DFT results

r2SCAN+rVV10 run on Tl2NaPSe4 in I-42m, No. 121 finished: computed smallest valence-to-conduction band separation at the same k-point = 1.28 eV, computed band gap with SOC = 1.03 eV
DFT (r2SCAN) run on Ni7Pd2As2 in P-1 finished: computed band gap Eg = 0.0 eV
DFT (r2SCAN) run on AlLi3GeO5 in Pna21, No. 33 finished: energy above the ground-state hull = 0.0 meV atom⁻¹, atomization energy per atom = 5.11 eV per atom, density = 3.22 g/cc
r2SCAN+rVV10 run on NpRb2Br2Cl4 in I4/mmm, No. 139 finished: effective mass of electrons = 22.00 m_e
DFT (r2SCAN) run on Sr4GeP in P4/mmm, No. 123 finished: elastic constant C11 = 59.7 GPa, elastic constant C12 = 32.3 GPa, elastic constant C13 = 10.8 GPa, elastic constant C33 = 79.9 GPa, elastic constant C44 = 13.2 GPa, elastic constant C66 = 34.6 GPa
DFT (r2SCAN) run on CuIr5Sc6 in Cmmm, No. 65 finished: computed band gap Eg = 0.0 eV
r2SCAN with spin–orbit coupling run on MgBiAtO6 in P312, No. 149 finished: valence-band spin-splitting energy = 8 meV, spin-splitting energy ΔE (CB) = 230 meV
r2SCAN+U+rVV10 run on NiLiCs2Br6 in P-3m1, No. 164 finished: mean Bader basin volume V_Bader of Cs = 36.4 Å^3, mean Bader basin volume V_Bader of Li = 3.6 Å^3, mean Bader basin volume V_Bader of Ni = 10.7 Å^3, mean Bader basin volume V_Bader of Br = 34.9 Å^3
r2SCAN+rVV10 run on scandium(III) sulfide (Sc2S3) in P-3m1, No. 164 finished: mean net atomic charge of Sc from Bader analysis = 1.85 e, mean net atomic charge of S from Bader analysis = -1.23 e
r2SCAN+rVV10 run on AlRb6As3 in P21/m, No. 11 finished: arsenic 4p band centre (filled states only, valence band top at zero) = -1.08 eV
r2SCAN+rVV10 run on C8H8Cu2N8 in P21/c, No. 14 finished: mean net atomic charge of Cu from Bader analysis = 0.76 e, mean net atomic charge of C from Bader analysis = 0.80 e, mean net atomic charge of N from Bader analysis = -1.12 e, mean net atomic charge of H from Bader analysis = 0.13 e
DFT (r2SCAN) run on MgSbF6 in R-3, No. 148 finished: cell volume per atom = 14 Å^3/atom
DFT (r2SCAN) run on Ga2HgLi8 in R-3m, No. 166 finished: mean Bader basin volume V_Bader of Li = 3.9 Å^3, mean Bader basin volume V_Bader of Hg = 54.9 Å^3, mean Bader basin volume V_Bader of Ga = 45.9 Å^3
r2SCAN+rVV10 run on CsRbTlBi in Imm2 finished: EFG tensor eigenvalue Vzz for Cs = 7.71 ×10²¹ V/m², ηQ(Cs) = 0.32, magnitude of CQ(Cs) = 0.639 MHz, maximum cesium nuclear quadrupole resonance (NQR) frequency = 0.136 MHz, EFG tensor eigenvalue Vzz for Rb = -1.19 ×10²¹ V/m², ηQ(Rb) = 0.20
hybrid DFT (HSE06) run on Tl3SCl in C2/m finished: computed smallest valence-to-conduction band separation at the same k-point = 1.50 eV, computed band gap with SOC = 0.50 eV, computed minimum vertical band gap in the presence of SOC = 1.30 eV
DFT (r2SCAN) run on GaCa4Si3 in Pmm2, No. 25 finished: dNN(Si–Si) = 2.46 angstrom, Ga–Si nearest-neighbor distance = 2.51 angstrom, Ca–Ga nearest-neighbor distance = 3.11 angstrom, Ca–Si nearest-neighbor distance = 3.11 angstrom
DFT (r2SCAN) run on Rh2YB in Cmcm, No. 63 finished: cell volume per atom = 15 Å^3/atom
r2SCAN+rVV10 run on InZnCl3 in P1, No. 1 finished: computed band gap Eg = 3.4 eV
r2SCAN+rVV10 run on C15H12Br2N2 in P-1, No. 2 finished: mh* at 14° from [10−1] = 3.2 m_e, mh* at 17° from [101] = 6.2 m_e, hole effective mass at 7° from the normal to the ac plane = 17 m_e
hybrid DFT (HSE06) run on Sr5Ca3Te8 in R-3m finished: computed band gap Eg = 2.4 eV
DFT (r2SCAN) run on Sn9Ag2Ba3 in Immm, No. 71 finished: Sn 5p PDOS per atom integrated over occupied states = 2.9, DOS-weighted average of E − EF over occupied Sn 5p states = -2.91 eV
hybrid DFT (HSE06) run on Cs5OsO6 in C2/m finished: maximum magnitude of the atomic-sphere moment μ(Os) = 0.44 μB
DFT (r2SCAN) run on In2Au8Ca in C2/m, No. 12 finished: mean net atomic charge of Ca from Bader analysis = 1.41 e, mean net atomic charge of Au from Bader analysis = -0.39 e, mean net atomic charge of In from Bader analysis = 0.84 e
r2SCAN+U run on Cr2Fe3Si3O12 in Cc, No. 9 finished: modulus of rigidity (G) = 77.5 GPa, modulus of elasticity = 202 GPa, Poisson ratio = 0.30, density = 4.55 g/cc, B = 169 GPa, Ranganathan–Ostoja-Starzewski anisotropy index = 0.11
DFT (r2SCAN) run on Ti2Y2Ge2N in I4/mmm, No. 139 finished: Fermi-level density of states = 0.54 per eV per atom
r2SCAN+rVV10 shifted to the HSE06 gap run on Tl2HgBr4 in C2/m finished: RI (long-wavelength limit) = 2.25, optical dielectric constant = 5.05, refractive index n (λ = 589 nm) = 2.39, double refraction at long wavelengths = 0.172, optical birefringence at 589 nm = 0.209, Abbe's number = 10
DFT (r2SCAN) run on ScRe2O6 in P21/c (remark: metallic, and in good metals electrons carry most of the heat) finished: Pugh's ratio B/G = 2.08, longitudinal wave speed cL = 6.95 km s⁻¹, speed of sound (transverse waves) = 3.77 km s⁻¹, average speed of sound = 4.20 km s⁻¹, Debye temp. = 560 K, minimal lattice thermal conductivity (k_min) = 1.6 W m-1 K-1
DFT (r2SCAN) run on La12Ni6In in Im-3 finished: formation enthalpy = -0.3 eV per atom
DFT (r2SCAN) run on BaPt2Ge2 in C2/m finished: Pt–Ge nearest-neighbor distance = 2.49 angstrom, Ba–Ge nearest-neighbor distance = 3.34 angstrom
DFT (r2SCAN) run on Pd2Y2Ge3 in Cmcm, No. 63 finished: real part ε1 of the complex permittivity for 633 nm light = 8.4, imaginary part of the dielectric function at 633 nm = 18
DFT (r2SCAN) run on Ir2Rh4La in I4/mmm, No. 139 finished: mean Bader basin volume V_Bader of La = 17.9 Å^3, mean Bader basin volume V_Bader of Rh = 15.7 Å^3, mean Bader basin volume V_Bader of Ir = 17.0 Å^3
r2SCAN+rVV10 run on SnPb7Te8 in Fm-3m, No. 225 finished: mean net atomic charge of Pb from Bader analysis = 0.76 e, mean net atomic charge of Sn from Bader analysis = 0.74 e, mean net atomic charge of Te from Bader analysis = -0.76 e